Simulation summary

As measured, InCuSe2 (I-42d) has an electron affinity of 4.58 eV.
Task: estimate the PBE result for a (110)-oriented surface of chalcopyrite InCuSe₂ (film 4.2 angstroms in thickness).
Answer: electron affinity χ 4.09 eV

Q: What does PBEsol give for a (010)-oriented surface of α-HGaO₂ in Pnma (film 4.5 angstroms in thickness)?
A: The electron affinity χ is 5.69 eV.

Task: estimate the HSE06 result for ordered Ga₀.₄Al₀.₆As₀.₄Sb₀.₄P₀.₂ in Cm.
Answer: calculated energy gap 1.09 eV

Q: What does r2SCAN give for a neutral cadmium vacancy defect (VCd) in Ga₂CdO₄ spinel (28-atom simulation cell)?
A: The average outward displacement of the defect's nearest neighbors is 0.045 angstrom and the maximum displacement of a host atom from its unrelaxed position is 0.093 angstrom.

Task: estimate the r2SCAN+D3(BJ)-ATM result for the (100) surface of ThGe2 in Cmmm (6.0 Å film) (remark: doubtful: it includes the strain energy of another functional's geometry).
Answer: surface formation energy 1.25 J/m²

Task: estimate the LDA result for neutral aluminum on the phosphorus site (AlP) (next to 2 Al, 1 Ga and 1 In) in AlGaInP₃ in Cm (36-atom simulation cell).
Answer: maximum local spin moment 0.000 μ_B

Q: What does PBE give for a substitutional chlorine impurity at the sulfur site (ClS) (site 1 of 5) in Hf₃S₅Se in P3m1 (1 of 20 replaced) (remark: doubtful)?
A: The total spin moment per cell is 0.000 μ_B and the maximum local spin moment is 0.000 μ_B.

Task: estimate the PBEsol result for a substitutional nickel impurity at the iridium site (NiIr) in A15 IrMo₃ (1 of 8 replaced).
Answer: a 4.930 angstrom, average distance from the dopant site to its 12 nearest neighbors 2.710 angstrom and relative change in volume per atom -0.760 %

Task: estimate the r2SCAN result for the (001) surface of alpha-MoSi2 in I4/mmm (15.7 Å film) (remark: doubtful: it includes the strain energy of another functional's geometry).
Answer: surface formation energy 2.41 J/m²

Task: estimate the PBE result for a (001)-oriented surface of MnP-type IrSi (film 12.5 angstroms in thickness).
Answer: density of states N(E) averaged over approximately EF ± 0.2 eV 0.476 states/eV per atom

Task: estimate the PBEsol result for a neutral tellurium vacancy defect (VTe) in a sheet of GeCrTe₃ (30-atom simulation cell) (remark: doubtful).
Answer: ionization potential (IP) 5.06 eV

Q: What does PBEsol give for CuMn₃C in R3̄m (remark: doubtful)?
A: The net magnetization is 1.39 μ_B/atom.